Simulation summary

According to r2SCAN+rVV10, a single Cu adatom on monolayer h-BN under 1.5% of biaxial tension has a shortest adatom–B bond length at the saddle point of the hop with the lowest activation energy of 2.24 Å, an elevation above the unadsorbed surface's outermost atom at the activated state of the easiest hop of 2.19 Å, a Bader charge at the saddle point for the most favorable hop of 0.03 e and a magnitude of the Hirshfeld atomic spin population N↑ − N↓ of the adatom at the easiest hop's saddle point of 0.79 μ_B. According to G0W0 from r2SCAN + r2SCAN relaxation energies, a substitutional niobium impurity at the aluminum site (Nb$_{\mathrm{Al}}$) in YAG (Y$_3$Al$_5$O$_{12}$) (at the 16a Wyckoff position with 6 O nearest neighbours, average distance 1.92 Å) (remark: less sure for a partly filled d or f shell; the host's gap may be too narrow; not converged with the cell's size; not checked against measurements) has a (2+/+) double donor level above the valence band of 4.21 eV. According to r2SCAN on HSE06 geometries, a pair made of a substitutional carbon impurity at the oxygen site and a substitutional magnesium impurity at the hafnium site (C$_{\mathrm{O}}$–Mg$_{\mathrm{Hf}}$) in ferroelectric orthorhombic HfO$_2$ (charge +1, spin 1/2, on the O site with 3 Hf at a mean 2.10 Å, about C1 symmetry, nucleus: O with 1 C at 1.41 Å, 2 Hf at 2.16 to 2.32 Å and 1 Mg at 2.34 Å, 1.41 Å from the atom with the most spin) (remark: the electron may be partly the host's own) has an eQV_zz/h at the ¹⁷O nucleus of -7.73 MHz and a spin density integrated over the atom's Voronoi cell of 0.080 electrons. According to transition-state theory on HSE06-D3(BJ)//r2SCAN+rVV10 with a ωB97M-V cluster correction, the reaction SnCl2(g) → SnCl2* (addition to dangling bonds; the Sn atom bridges the two sites) at the two atoms of one dimer (bare Ge and bare Ge) on Ge(001)-(2×1):H surface, apart from the reacting sites (2.56 nm² supercell) (remark: r2SCAN+rVV10 missed its lab check on barriers; a barrierless path may exist; a lower path may exist) has a log10 of the rate constant in s⁻¹ from the adsorbed state at 300 °C of 3.6, a log10 of the rate constant in s⁻¹ from the adsorbed state at 400 °C of 5.0 and a log10 of the rate constant in s⁻¹ from the adsorbed state at 500 °C of 6.1.